Computed values

We ran HSE06 on Mo on the Hf site (MoHf) in m-hafnium(IV) oxide (charge -1, spin 3/2, about C1 symmetry, nucleus: Hf with 7 O at 2.05 to 2.24 Å, 3.16 Å from the atom with the most spin) (remark: hardly checked against measurements for such a metal; the isotropic part lacks core polarization) and found that its ¹⁷⁷Hf A-tensor eigenvalue of smallest magnitude is 7.23 MHz, its ¹⁷⁷Hf A-tensor eigenvalue of intermediate magnitude is 7.58 MHz and its principal component of A(¹⁷⁷Hf) with the largest absolute value is 7.91 MHz.